Computed values

Ca6PtO8 [No. 225] / DFT-r2SCAN / phonon cut-off frequency ν_max: 582 cm-1 / highest LO phonon frequency at Γ: 582 cm-1 / first moment of the normalized phonon density of states: 317 cm-1 / Debye temperature ΘD based on the mean phonon frequency ⟨ω⟩: 608 K / max. phononic bandgap width: 0 cm-1 / zero-point energy: 58.9 meV per atom
zabuyelite (Li2CO3) [C2/c] / DFT-r2SCAN / phonon cut-off frequency ν_max: 1624 cm-1 / highest LO phonon frequency at Γ: 1624 cm-1 / first moment of the normalized phonon density of states: 566 cm-1 / Debye temperature ΘD based on the mean phonon frequency ⟨ω⟩: 1086 K / max. phononic bandgap width: 299 cm-1 / zero-point energy: 105.3 meV per atom
Co5SbO8 [No. 15] / r2SCAN+U (remark: may be too low, without LO-TO splitting) / phonon cut-off frequency ν_max: 676 cm-1
Ag3FeF8 [P1] / r2SCAN+U (remark: has imaginary modes; may be too low, without LO-TO splitting) / phonon cut-off frequency ν_max: 538 cm-1
TbScO3 [Pnma] / DFT-r2SCAN / phonon cut-off frequency ν_max: 693 cm-1 / highest LO phonon frequency at Γ: 693 cm-1 / first moment of the normalized phonon density of states: 333 cm-1 / Debye temperature ΘD based on the mean phonon frequency ⟨ω⟩: 638 K / max. phononic bandgap width: 25 cm-1 / zero-point energy: 61.9 meV per atom
Mg(VO)2(PO4)2 [No. 12] / r2SCAN+U / phonon cut-off frequency ν_max: 1286 cm-1 / highest LO phonon frequency at Γ: 1282 cm-1 / first moment of the normalized phonon density of states: 497 cm-1 / Debye temperature ΘD based on the mean phonon frequency ⟨ω⟩: 953 K / max. phononic bandgap width: 200 cm-1 / zero-point energy: 92.4 meV per atom
Zr3Ge [No. 86] / DFT-r2SCAN / phonon cut-off frequency ν_max: 244 cm-1 / first moment of the normalized phonon density of states: 154 cm-1 / Debye temperature ΘD based on the mean phonon frequency ⟨ω⟩: 295 K / max. phononic bandgap width: 0 cm-1 / zero-point energy: 28.6 meV per atom / specific isochoric heat capacity cv at T = 298 K: 0.274 J/(g K)
TiBO3 [C2/c] / r2SCAN+U / phonon cut-off frequency ν_max: 1380 cm-1 / highest LO phonon frequency at Γ: 1380 cm-1 / first moment of the normalized phonon density of states: 542 cm-1 / Debye temperature ΘD based on the mean phonon frequency ⟨ω⟩: 1040 K / max. phononic bandgap width: 254 cm-1 / zero-point energy: 100.8 meV per atom
Sr3P3N7 [No. 13] / DFT-r2SCAN / phonon cut-off frequency ν_max: 1169 cm-1 / highest LO phonon frequency at Γ: 1169 cm-1 / first moment of the normalized phonon density of states: 481 cm-1 / Debye temperature ΘD based on the mean phonon frequency ⟨ω⟩: 923 K / max. phononic bandgap width: 77 cm-1 / zero-point energy: 89.4 meV per atom
antiperovskite Dy3InN / DFT-r2SCAN / phonon cut-off frequency ν_max: 461 cm-1 / first moment of the normalized phonon density of states: 167 cm-1 / Debye temperature ΘD based on the mean phonon frequency ⟨ω⟩: 321 K / max. phononic bandgap width: 172 cm-1 / zero-point energy: 31.1 meV per atom / specific isochoric heat capacity cv at T = 298 K: 0.188 J/(g K)
ZnSiAsP [Cc] / DFT-r2SCAN / phonon cut-off frequency ν_max: 495 cm-1 / highest LO phonon frequency at Γ: 495 cm-1 / first moment of the normalized phonon density of states: 251 cm-1 / Debye temperature ΘD based on the mean phonon frequency ⟨ω⟩: 482 K / max. phononic bandgap width: 50 cm-1 / zero-point energy: 46.7 meV per atom
ScOBr [No. 59] / r2SCAN+rVV10 / phonon cut-off frequency ν_max: 656 cm-1 / highest LO phonon frequency at Γ: 640 cm-1 / first moment of the normalized phonon density of states: 276 cm-1 / Debye temperature ΘD based on the mean phonon frequency ⟨ω⟩: 530 K / max. phononic bandgap width: 0 cm-1 / zero-point energy: 51.4 meV per atom
La(HCO2)3 [No. 160] / DFT-r2SCAN / phonon cut-off frequency ν_max: 3023 cm-1 / first moment of the normalized phonon density of states: 816 cm-1 / Debye temperature ΘD based on the mean phonon frequency ⟨ω⟩: 1566 K / max. phononic bandgap width: 1326 cm-1 / zero-point energy: 151.8 meV per atom / specific isochoric heat capacity cv at T = 298 K: 0.649 J/(g K)
Ba3Sc2WO9 [No. 164] / DFT-r2SCAN / phonon cut-off frequency ν_max: 819 cm-1 / first moment of the normalized phonon density of states: 306 cm-1 / Debye temperature ΘD based on the mean phonon frequency ⟨ω⟩: 588 K / max. phononic bandgap width: 132 cm-1 / zero-point energy: 57.0 meV per atom / specific isochoric heat capacity cv at T = 298 K: 0.366 J/(g K)
MgNi2O4 [Cmcm] / r2SCAN+U (remark: has imaginary modes; may be too low, without LO-TO splitting) / phonon cut-off frequency ν_max: 646 cm-1
γ-GaSe [R3m] / r2SCAN+rVV10 / phonon cut-off frequency ν_max: 310 cm-1 / first moment of the normalized phonon density of states: 164 cm-1 / Debye temperature ΘD based on the mean phonon frequency ⟨ω⟩: 315 K / max. phononic bandgap width: 43 cm-1 / zero-point energy: 30.5 meV per atom / specific isochoric heat capacity cv at T = 298 K: 0.315 J/(g K) [measured: GaSe (hexagonal, P63/mmc): Debye temperature = 190 K (at 0 K)]